Computed values

When AgGe2SiP4 (Fmm2) is calculated with SOGGA, the volume is 19.6 Å³/atom. We ran r2SCAN+D3(BJ) on titanium diselenide (P6₃mc) (under biaxial strain of -1.6% in the (0001) plane) and found that its lowest optical phonon at the zone centre (negative if imaginary) is 22.70 cm⁻¹. When F₆NaRu (P312) is calculated with PBEsol (remark: doubtful), the electron effective mass is 7.90 m_e. When AsRuTa (F-43m) is calculated with PBEsol on HSE06 bands+SOC, the electron mobility at 300 K (mean over directions) is 501.4 cm²/(V s) and the hole mobility at 300 K (mean over directions) is 153.0 cm²/(V s).